amorphous SiO2 with 4.1 OH per nm², band of the O-H stretch of weakly hydrogen-bonded OH bonded to Si (one mode per cell) at the reacting site before the step O-H* + O-Ru(C5H5)* → (O)2Ru* + CpH (earlier: RuCp2 binds at O-H and loses Cp as CpH), 1.5 nm² cell
functional: PBEsol
remark: one small patch, and a learned potential made the glass
mean length of the stretching bonds: 0.978 Å